Simulation summary

At the r2SCAN+rVV10 level, a-Zn$_{0.55}$Sn$_{0.21}$Ga$_{0.13}$Al$_{0.11}$O$_{1.33}$ (remark: a learned potential made the glass) shows a ρ of 5.59 g/cm^3. At the r2SCAN+rVV10 level, a-Si$_{0.4}$Al$_{0.33}$Hf$_{0.27}$O$_{1.83}$ (remark: a learned potential made the glass) shows a ρ of 4.471 g/cm^3, an elastic modulus (E) of 107.105 GPa, an average cation coordination number of 4.732, a bond length (mean) of 1.844 angstrom and a formation energy E$_f$ of -3.217 eV per atom. According to r2SCAN, Zr$_{0.5}$Si$_{0.31}$Al$_{0.19}$ metallic glass (remark: a learned potential made the glass) has a ρ of 5.21 g/cm^3. According to r2SCAN+rVV10, amorphous aluminum silicon hafnium oxynitride (Si/(Al+Si+Hf) = 0.26, Hf/(Al+Si+Hf) = 0.2, N/(N+O) = 0.28) (remark: a learned potential made the glass) has a ρ of 4.596 g/cm^3, an elastic modulus (E) of 161.323 GPa, an average cation coordination number of 4.704, a bond length (mean) of 1.885 angstrom and a formation energy E$_f$ of -2.653 eV per atom. At the r2SCAN+rVV10 level, a-Hf$_{0.52}$Si$_{0.48}$O$_x$ (remark: a learned potential made the glass) shows a ρ of 5.712 g/cm^3, an elastic modulus (E) of 94.178 GPa, an average cation coordination number of 5.070, a bond length (mean) of 1.912 angstrom and a formation energy E$_f$ of -3.306 eV per atom. At the r2SCAN+rVV10 level, a-Te$_{0.76}$Sb$_{0.14}$Sn$_{0.1}$ (remark: a learned potential made the glass) shows a ρ of 5.91 g/cm^3. At the r2SCAN+rVV10 level, a-Hf$_{0.62}$Y$_{0.38}$O$_{1.81}$ (remark: a learned potential made the glass) shows a ρ of 7.825 g/cm^3, an elastic modulus (E) of 128.835 GPa, an average cation coordination number of 6.368, a bond length (mean) of 2.181 angstrom and a formation energy E$_f$ of -3.789 eV per atom. According to r2SCAN+rVV10, amorphous Ta54Hf46 oxide (remark: a learned potential made the glass) has a ρ of 8.399 g/cm^3, an elastic modulus (E) of 116.724 GPa, an average cation coordination number of 6.006, a bond length (mean) of 2.030 angstrom and a formation energy E$_f$ of -3.323 eV per atom.